According to r2SCAN+rVV10, the reaction O-H* + HfCp(NMe2)3 → O-Hf(C5H5)(NMe2)2* + HNMe2 (HfCp(NMe2)3 = (cyclopentadienyl)tris(dimethylamido)hafnium) at a full inhibitor layer of octylphosphonic acid (bound by OctPO3H2 + OH* → PC8H17O3* + H* + H2O; 5.0 per nm²), less one molecule per cell, on non-crystalline HfO₂ with 6.7 surface OH groups per square nanometer (surface cell area 1.19 nm²) (remark: not checked against measurements; from a constrained structure, not a true saddle; one patch of a glass that a learned potential made; the reference layer relaxed to a lower form) has a transition-state energy referenced to the reactants at infinite separation of 6.72 eV, a ΔE‡ (from the adsorbed state) of 7.50 eV and a change in transition-state energy due to the inhibitor (inhibited − uninhibited, most favorable site on each) of 8.45 eV.
At the rev-vdW-DF2//r2SCAN+rVV10 level, the reaction MoO2(acac)2 → MoO(acac)2* + O* (MoO2(acac)2 = bis(acetylacetonato)dioxomolybdenum) at a full inhibitor layer of acetylacetone (enol) (bound by Hacac → C5H7O2* + ½ H2; 2.7 per nm²) on clean W(110) surface (surface cell area 1.48 nm²) (remark: not checked against measurements; from a constrained structure, not a true saddle; other bonds change too; the inhibitors move aside, over an unknown barrier; the top may be a constrained point on the way into the layer) shows a transition-state energy referenced to the reactants at infinite separation of 0.20 eV and a change in transition-state energy due to the inhibitor (inhibited − uninhibited, most favorable site on each) of 5.71 eV.